First-principles data

- AgCuIn2Se2Te2 in C2, #5: vdW-DF-C09 computed E_LUMO − E_HOMO 0.021 eV
- Ga6N4PAs in P3m1, #156: SG4 computed E_LUMO − E_HOMO 0.000 eV
- ordered Cu2ZnSnSe0.5S3.5 in Cc, #9, large pair separation: MS0 computed E_LUMO − E_HOMO 0.349 eV
- K2FeO6I in Fm-3m, neutral Fe-on-I antisite, 40-atom cell: DFT-r2SCAN (remark: not the ground state; doubtful) computed E_LUMO − E_HOMO 0.000 eV
- ordered Ga0.75Al0.25P0.625Sb0.375 in R3m, #160: DFT-PBEsol computed E_LUMO − E_HOMO 0.000 eV
- CsZn4P2As in P4/mmm, #123: DFT-PBEsol computed E_LUMO − E_HOMO 0.105 eV
- InTeI in C2/m, #12, selenium at the iodine position, substitution level 1/12: r2SCANh computed E_LUMO − E_HOMO 1.058 eV, total magnetization of the cell 1 Bohr magnetons, largest on-site spin moment 0.510 Bohr magnetons
- In6GaN7 in R-3, #148, neutral hydrogen interstitial, 28-atom host supercell: PBEsol+D3(BJ) computed E_LUMO − E_HOMO 0.000 eV
- MgVO3 in Cmcm, #63: DD-PBE0 computed E_LUMO − E_HOMO 5.077 eV, largest on-site spin moment 0.794 Bohr magnetons
- Ga2BiSbO8 in Cmmm, #65: DFT-HSE06 computed E_LUMO − E_HOMO 1.645 eV
- Cu6SnWSe8 in F-43m, #216, palladium at the copper position, substitution level 1/24: BEEF-vdW computed E_LUMO − E_HOMO 0.000 eV
- Hf2TiVO8 in Pmmm, #47, neutral vanadium antisite on the hafnium site (site 2 of 2), 36-atom host supercell: DFT-HSE06 computed E_LUMO − E_HOMO 1.958 eV, total magnetization of the cell 4 Bohr magnetons, largest on-site spin moment 0.916 Bohr magnetons
- Zr4CoAg in P4/mcc, Nb substituting for Zr, 1 in 16: DFT-PBEsol computed E_LUMO − E_HOMO 0.000 eV
- fergusonite LaNbO4 in C2/c, Ag substituting for Nb, 1 in 4: r2SCAN50 computed E_LUMO − E_HOMO 5.548 eV
- Zr3TiTe8, Bi substituting for Te (next to 1 Ti and 2 Zr) in a sheet, 1 in 24: DFT-r2SCAN computed E_LUMO − E_HOMO 0.000 eV
- wurtzite InAs, palladium at the indium position, 25% Pd doping: DFT-HSE06 computed E_LUMO − E_HOMO 0.000 eV
- Na2AgTlF6 in R3, #146: DD-RSH-CAM computed E_LUMO − E_HOMO 5.831 eV
- Ba3Hf2MnO9 in P-3m1, #164, neutral hydrogen interstitial, 30-atom host supercell: DFT-r2SCAN computed E_LUMO − E_HOMO 0.989 eV
- KBe4As3 in P4/mmm, #123, neutral arsenic vacancy (8-fold site), 32-atom host supercell: DFT-r2SCAN computed E_LUMO − E_HOMO 0.000 eV
- Cs2IrPdO6 in P-3m1, neutral Cs interstitial, 30-atom cell: HSE12s (remark: not the ground state; doubtful: the cell's symmetry or starting geometry may have kept it from a lower structure) computed E_LUMO − E_HOMO 0.017 eV
- In4Ga3AlP8 in Pm, neutral Ga vacancy (site 2 of 3), 32-atom cell: DFT-HSE06 computed E_LUMO − E_HOMO 0.000 eV
- HfSn3S4Se4 in P3m1, #156, neutral sulfur vacancy (site 1 of 4), 36-atom host supercell: HSE06+D3(BJ) computed E_LUMO − E_HOMO 0.000 eV
- ordered In0.5Ga0.25Al0.25Sb in P-4m2, #115, neutral antimony antisite on the indium site (site 3 of 3), 32-atom host supercell: DFT-HSE06 computed E_LUMO − E_HOMO 0.000 eV
- α-PbO2 in Pbcn, #60: MS1 computed E_LUMO − E_HOMO 0.000 eV
- ordered PbS0.5Se0.5 in Pmmm, #47, bromine at the sulfur position (site 1 of 2), substitution level 1/6: DFT-HSE06 computed E_LUMO − E_HOMO 0.000 eV
- ordered Mg0.4Cd0.6S0.8Te0.2 in I-4m2, #119, silver at the cadmium position (next to 4 S), substitution level 1/15: DFT-r2SCAN computed E_LUMO − E_HOMO 0.000 eV
- Ta3Al2C in P4132, Si substituting for Al, 1 in 8: WC computed E_LUMO − E_HOMO 0.000 eV
- In7NP6 in Imm2, #44, neutral indium vacancy (site 4 of 4), 28-atom host supercell: PBEsol+D3(BJ) computed E_LUMO − E_HOMO 0.000 eV
- 8H-SiC in P63mc, Zn substituting for Si (site 4 of 4), 3.12% Zn: DFT-HSE06 computed E_LUMO − E_HOMO 0.000 eV
- RbK2Bi in P-6m2, #187, strontium at the potassium position (next to 3 Bi and 6 K), substitution level 1/12: DFT-HSE06 (remark: doubtful: the moment doesn't fit the electron count, so bands are partly filled on this k-mesh) computed E_LUMO − E_HOMO 0.000 eV, total magnetization of the cell 0.750 Bohr magnetons, largest on-site spin moment 0.080 Bohr magnetons
- inverse perovskite Ca3SnO, lutetium at the calcium position, substitution level 1/21: DFT-r2SCAN computed E_LUMO − E_HOMO 0.000 eV
- SeS in P1, #1, chlorine at the selenium position (site 1 of 3), substitution level 1/12: evGW@r2SCAN computed E_LUMO − E_HOMO 1.516 eV